Simulation summary

[r2SCAN] Sr₃Ge₅ [P6̄2m]: CIELAB lightness = 71, color coordinate a* = 1, b* = -4, CIELAB chroma C* = 4